PBE predicts that a V_Cd^× center (site 1 of 2) in Cd2ZnTe3 [P3m1] (24-atom supercell) has a mean outward displacement of first-shell atoms from the defect site of -0.214 Å and a largest host-atom relaxation distance of 0.238 Å.
PBE predicts that a V_Zr^× center (site 2 of 2) in ordered Hf0.25Zr0.75O2 [Pmm2] (24-atom supercell) has a mean outward displacement of first-shell atoms from the defect site of 0.157 Å and a largest host-atom relaxation distance of 0.241 Å.
PBE gives a V_Zn^× center (site 1 of 2) in MgZn2O3 [P63mc] (36-atom supercell) a mean outward displacement of first-shell atoms from the defect site of 0.284 Å and a largest host-atom relaxation distance of 0.391 Å.
PBEsol predicts that a neutral F vacancy (4-fold site) in MgCdF4 [Cmmm] (under +1.5% of biaxial strain in the (010) plane ({110} on the underlying tetragonal axes), 24-atom cell) has a mean outward displacement of first-shell atoms from the defect site of 0.064 Å and a largest host-atom relaxation distance of 0.248 Å.
PBEsol predicts that a neutral Se-on-S antisite in Cd2SSe [P-4m2] (under +1.5% of biaxial strain in the (001) plane, 32-atom cell) has a mean outward displacement of first-shell atoms from the defect site of 0.088 Å and a largest host-atom relaxation distance of 0.088 Å.
PBEsol gives a V_C^× center (next to 6 Ta) in HfTa4C5 [C2/m] (30-atom supercell) a mean outward displacement of first-shell atoms from the defect site of 0.084 Å and a largest host-atom relaxation distance of 0.092 Å.
PBE+D3(BJ) predicts that a neutral Sn-on-Te antisite (next to 3 Sn) in ZrSnS2Te2 [P3m1] (24-atom cell) has a mean outward displacement of first-shell atoms from the defect site of 0.056 Å and a largest host-atom relaxation distance of 0.533 Å.
PBEsol gives a neutral P-on-In antisite (next to 3 P and 1 Sb) in In2PSb [R3m] (28-atom cell) a mean outward displacement of first-shell atoms from the defect site of -0.117 Å and a largest host-atom relaxation distance of 0.245 Å.